## As$_{2}$Se$_{3}$ (arsenic triselenide) in C2/m, monoclinic, Sb-on-Se substitution (SbSe), on the 4i site with 3 As neighbours at a mean 2.58 Å
r2SCAN+rVV10 results
distance from the Sb atom to its nearest neighbour, Se (charge +3): 2.60 Å
displacement of the Sb atom from the lattice site (charge +3): 1.72 Å
distance from the Sb atom to its nearest neighbour, Se (charge +1): 2.57 Å
displacement of the Sb atom from the lattice site (charge +1): 0.84 Å
distance from the Sb atom to its nearest neighbour, As (charge -1): 2.70 Å
displacement of the Sb atom from the lattice site (charge -1): 0.33 Å

## 2H-MoSe2 in P63/mmc, Sb on Mo's site
r2SCAN+rVV10 results
distance from the Sb atom to its nearest neighbour, Se (charge -2): 2.67 Å
displacement of the Sb atom from the lattice site (charge -2): 0.07 Å